According to DFT-r2SCAN, Ni5InGa2 (I4/mmm, No. 139) has an unscreened free-carrier plasma energy ħω_p of 5.01 eV, a minimum unscreened ħω_p over polarizations of 4.57 eV, a lowest plasmon energy ħω_pl of 14.93 eV, a plasmonic figure of merit −ε′/ε″ at 633 nm of 0.53, an opaque-surface solar absorptance α_sol of 39 % and a daylight transmittance of a 10 nm film of 38 %. According to DFT-r2SCAN, Mg3TiPd4 (P4/mmm) has an unscreened free-carrier plasma energy ħω_p of 4.85 eV, a minimum unscreened ħω_p over polarizations of 4.75 eV, a lowest plasmon energy ħω_pl of 12.38 eV, a plasmonic figure of merit −ε′/ε″ at 633 nm of 0.63, an opaque-surface solar absorptance α_sol of 34 % and a daylight transmittance of a 10 nm film of 35 %. At the DFT-r2SCAN level, ThNi2Al3 (P6/mmm, No. 191) shows an unscreened free-carrier plasma energy ħω_p of 4.85 eV, a minimum unscreened ħω_p over polarizations of 4.45 eV, a lowest plasmon energy ħω_pl of 15.29 eV, an opaque-surface solar absorptance α_sol of 43 %, a daylight transmittance of a 10 nm film of 25 % and a width of the hyperbolic frequency range of 0.00 eV. At the DFT-r2SCAN level, NbVWMo3 (P2_1/m, No. 11) shows an unscreened free-carrier plasma energy ħω_p of 6.72 eV, a minimum unscreened ħω_p over polarizations of 6.37 eV, a lowest plasmon energy ħω_pl of 11.31 eV, a plasmonic figure of merit −ε′/ε″ at 633 nm of 0.07, an opaque-surface solar absorptance α_sol of 34 % and a daylight transmittance of a 10 nm film of 15 %. According to DFT-r2SCAN, YRhPdZn (F-43m, No. 216) has an unscreened free-carrier plasma energy ħω_p of 4.45 eV, a lowest plasmon energy ħω_pl of 13.17 eV, a plasmonic figure of merit −ε′/ε″ at 633 nm of 0.37, an opaque-surface solar absorptance α_sol of 38 %, a daylight transmittance of a 10 nm film of 31 % and a mean interband ε″ (800–2500 nm) of 33. At the DFT-r2SCAN level, La2TiRh4Si3 (P-4m2, No. 115) shows an unscreened free-carrier plasma energy ħω_p of 2.96 eV, a minimum unscreened ħω_p over polarizations of 1.83 eV, a lowest plasmon energy ħω_pl of 15.49 eV, an opaque-surface solar absorptance α_sol of 47 %, a daylight transmittance of a 10 nm film of 24 % and a width of the hyperbolic frequency range of 0.00 eV. At the DFT-r2SCAN level, MgGaSi (Pnma, No. 62) shows an unscreened free-carrier plasma energy ħω_p of 5.88 eV, a minimum unscreened ħω_p over polarizations of 3.60 eV, a lowest plasmon energy ħω_pl of 14.69 eV, a plasmonic figure of merit −ε′/ε″ at 633 nm of 0.29, an opaque-surface solar absorptance α_sol of 32 % and a daylight transmittance of a 10 nm film of 16 %. At the DFT-r2SCAN level, Sr3Mg4Ga4 (Immm, No. 71) shows an unscreened free-carrier plasma energy ħω_p of 3.26 eV, a minimum unscreened ħω_p over polarizations of 3.03 eV, a lowest plasmon energy ħω_pl of 11.33 eV, an opaque-surface solar absorptance α_sol of 42 %, a daylight transmittance of a 10 nm film of 16 % and a width of the hyperbolic frequency range of 0.00 eV.